## Pd3In (space group P63/mmc), (0001) surface, 20.4 Å film
WC results
D(E) averaged from about 0.2 eV below to about 0.2 eV above E$_{F}$: 0.858 states/eV per atom

## intermetallic LaNi$_{2}$In (space group R$\bar{3}$m), (11$\bar{2}$0) surface, d$_{slab}$ = 6.6 Å
MACE-MPA-0 (machine-learned potential) results
surface energy: 1.03 J/m2